First-principles data

[LAK on r2SCAN geometries] low-density a-InGaZnO4 (ρ = 5.24 g/cm³), O atom (bonded to 3 In; 4.00 Å from the defect) at interstitial H (charge +1; as a hydroxyl; nearest metals Ga at 2.5 Å, Zn at 2.5 Å, Zn at 2.9 Å, In at 3.1 Å and In at 3.4 Å) (remark: such values missed their lab check; a learned potential made the glass; the sign means little, as η is near 1): electric quadrupole coupling constant C_Q of the O-17 nucleus = -4.48 MHz